First-principles data

r²SCAN+U predicts that Mn2Zr5O12 (space group P-1) has an average volume per atom of 12 A^3/atom.
r²SCAN+U+rVV10 gives Ti2SnO4 (space group P21) an average volume per atom of 13 A^3/atom.
r²SCAN gives bismuth gallium oxide (BiGaO3) (space group Cmcm, no. 63) an average volume per atom of 12 A^3/atom.
r²SCAN+rVV10 gives ordered BiSbTe0.5Se2.5 (space group P-1, no. 2) an average volume per atom of 30 A^3/atom.
r²SCAN+rVV10 gives tin tungsten selenide (SnW2Se6) (space group P3, no. 143) an average volume per atom of 23 A^3/atom.
r²SCAN+U predicts that SrFeSi2O6 (space group P-1) has an average volume per atom of 12 A^3/atom.
r²SCAN+rVV10 gives Ti3NbP5 (space group P21/m) an average volume per atom of 15 A^3/atom.
r²SCAN gives cobalt technetium oxide (CoTcO3) (space group R3c, no. 161) an average volume per atom of 10 A^3/atom.
r²SCAN gives Os3O5(OH) (space group Pmn21) an average volume per atom of 10 A^3/atom.
r²SCAN gives intermetallic Nb4Cr3Cu3 (space group Cm, no. 8) an average volume per atom of 15 A^3/atom.
r²SCAN+U gives calcium titanium rhenium oxide (Ca8Ti5Re3O24) (space group P-1, no. 2) an average volume per atom of 11 A^3/atom.
r²SCAN predicts that barium iridium telluride (BaIrTe3) (space group P2_1/c, no. 14) has an average volume per atom of 34 A^3/atom.